First-principles data

vdW-DF3-opt1 run on tetragonal BaMgAu (P4/nmm), (100)-oriented surface, 13.4-Å-thick slab (remark: doubtful) finished: density of electronic states g(E) within roughly 0.2 eV on either side of the Fermi level = 0.830 states/eV per atom
PBEsol run on tetragonal VMoPd4 (P4/mmm) finished: density of electronic states g(E) within roughly 0.4 eV on either side of the Fermi level = 0.874 states/eV per atom
r2SCAN run on tetragonal MgCr5Se8 (I-4m2), S dopant on a Se site (next to 4 Cr), sublattice concentration 1/16 finished: energy of substitution = -0.3 eV
PBE0@PBE run on trigonal Cd2HgS3 (P3m1), (11-20)-oriented surface, 6.2-Å-thick slab finished: EA = 3.8 eV